barium zirconium nitride BaZrN2 in P4/nmm, tetragonal, absolute temperature 300 K; DFT-r2SCAN; lattice thermal conductivity: 4.9 W/(m K); isotopically pure lattice thermal conductivity: 4.9 W/(m K); lattice thermal conductivity in 100 nm grains: 3.8 W/(m K); lattice thermal diffusivity: 2.6 mm²/s; isochoric heat capacity: 1.87 MJ/(m³ K); heat capacity weighted anharmonic linewidth percent of frequency: 2.2